Calculated properties

rev-vdW-DF2 gives 2,4-pentanedione (enol tautomer) on bare Nb(110) (undissociated, 0.81 molecules/nm²) (remark: at best metastable, as a reacted form is lower in r2SCAN+rVV10) a shortest C_ads–Nb_surf bond distance of 2.27 Å.